Computed values

optB88-vdW//rev-vdW-DF2 run on the reaction MoCp(CO)2* → Mo(CO)2* + (Cp)* on Mo(110) precovered with 11.4 O per nm², 1.75 nm² cell (remark: the same calculation in rev-vdW-DF2 missed its lab check on clean surfaces' barriers; the layer has a lower arrangement that the search missed; the barrier may be far too high, as the path may not begin at the reactant's lowest pose; the surface itself rearranges; the layer rearranges into a higher form than its reference, and a lower one may exist; the saddle is mainly another motion than the bond's breaking; the clean surface's cell may differ in width) finished: transition-state energy relative to that on the clean surface, both referenced to the gas phase = 2.76 eV
r2SCAN+rVV10//rev-vdW-DF2 run on reaction Ru(chd)(CO)3* → Ru(chd)(CO)2* + CO* on Ru(10-15) precovered with 5.9 NH per nm², 1.69 nm² cell, chd: 1,3-cyclohexadiene (remark: the same calculation in rev-vdW-DF2 missed its lab check on clean surfaces' barriers; the layer rearranges into a higher form than its reference, and a lower one may exist; the search may have missed a lower arrangement of the layer; the clean surface was searched harder than the layer; it binds differently on the clean surface) finished: transition-state energy relative to that on the clean surface, both referenced to the gas phase = 1.66 eV
optB88-vdW//rev-vdW-DF2 run on the reaction CH3CH(CH3)OH* → CH3CH(CH2)OH* + H* on Ir(111) precovered with 1.9 hfac per nm², 1.61 nm² cell, hfac: hexafluoroacetylacetonate (remark: the same calculation in rev-vdW-DF2 missed its lab check on clean surfaces' barriers; the clean surface's cell may differ in width) finished: transition-state energy relative to that on the clean surface, both referenced to the gas phase = -0.26 eV
r2SCAN+rVV10//rev-vdW-DF2 run on reaction Rh(CH2CHCHCH2)(Cp)* → Rh(Cp)* + CH2CHCHCH2* on Rh(211) precovered with 7.9 O per nm², lateral cell area: 1.78 nm² (remark: the same calculation in rev-vdW-DF2 missed its lab check on clean surfaces' barriers; the surface itself rearranges; the layer rearranges into a higher form than its reference, and a lower one may exist; only an estimate, as no saddle converged; the slab's lower magnetic state isn't used; it binds differently on the clean surface) finished: transition-state energy relative to that on the clean surface, both referenced to the gas phase = 2.31 eV
r2SCAN+rVV10//rev-vdW-DF2 run on adsorbed SiHCl3 → adsorbed SiCl3 + adsorbed H on Ni/Si-terminated NiSi(111) bearing 0.6 iPr-dad ligands per nm², 1.54 nm² cell, iPr-dad: 1,4-diisopropyl-1,4-diazabutadiene (remark: the same calculation in rev-vdW-DF2 missed its lab check on clean surfaces' barriers; the clean surface's cell may differ in width) finished: transition-state energy relative to that on the clean surface, both referenced to the gas phase = -0.11 eV